DFT results

Q: What does PBEsol on r²SCAN geometries give for Ag in solid solution in niobium disilicide in P6_222 (chemical potentials bounded by the elemental phases or spontaneous vacancy formation, competing compounds not considered) (remark: the same calculation in r2SCAN missed its lab check; this route is in doubt)?
A: The equilibrium activation energy of diffusion by Nb vacancies, from its most stable site (Nb-rich) is 10.92 eV and the equilibrium activation energy of diffusion by Nb vacancies, from its most stable site (Si-rich) is 6.54 eV.

Q: What does optB86b-vdW on r²SCAN geometries give for dissolved Na in NbC in Fm-3m (rich limits set by the pure elements or spontaneous vacancies, ignoring other compounds) (remark: the same calculation in r2SCAN missed its lab check; this route is in doubt)?
A: The equilibrium activation energy of diffusion by Nb vacancies, from its most stable site (Nb-rich) is 8.12 eV and the equilibrium activation energy of diffusion by Nb vacancies, from its most stable site (C-rich) is 7.99 eV.

Q: What does RPBE on r²SCAN geometries give for Sc in solid solution in Nb4N3 in I4/mmm (chemical potentials bounded by the elemental phases or spontaneous vacancy formation, competing compounds not considered) (remark: the same calculation in r2SCAN missed its lab check)?
A: The equilibrium activation energy of diffusion by Nb vacancies, from its most stable site (Nb-rich) is 4.72 eV and the equilibrium activation energy of diffusion by Nb vacancies, from its most stable site (N-rich) is 3.35 eV.